r²SCAN+D4 run on HfTeSe (P3m1) finished: volume per atom = 28.6 Å^3/atom